{"compound": "glassy InGaZnO4", "system": "O atom (bonded to 1 In and 3 Ga at 1.87 to 2.38 Å), quenched, defect-free, sample ID 5", "method": "r2SCAN with semicore states", "remark": "such values missed their lab check; a learned potential made the glass", "electric quadrupole coupling constant C_Q of the O-17 nucleus [MHz]": 2.59}